When interstitial O near the interface of amorphous Al2O3 on β-Ga2O3(-201) (0.7 Å into the β-Ga2O3 from interface 1, bonded to 3 Ga at charge +1, bonded to 3 Ga at charge -2) is calculated with r²SCAN (remark: one site in one model; the defect moves or rebonds away from this site; not converged with the cell's size; its depth differs with its charge; the same calculation in HSE06 missed its lab check), the transition level above valence band of β-Ga2O3 (0/-2) is 2.31 eV.
When an O vacancy near the interface of amorphous SiO2 on β-Ga2O3(010) (5.3 Å into the β-Ga2O3 from interface 1, at a site bonded to 3 Ga) is calculated with HISS (remark: one site in one model; the same calculation in HSE06 missed its lab check), the transition level above valence band of β-Ga2O3 (+2/0) is 3.59 eV.